## α-cristobalite SiO2(101) with 4.9 Q³ silanols/nm², Si atom (in a molecule with no bond to the surface; bonded to 2 H and 2 N) of intact adsorbed SiH2(NEt2)2, at a coverage of 0.61/nm²
r²SCAN on r²SCAN+rVV10 geometries results
ground-state QTAIM charge of Si: 2.84 e
final-state Bader charge of Si, including the core-hole charge: 2.36 e
adsorbate's uptake of Bader electrons in response to core ionisation (overstates the charge transfer): 0.08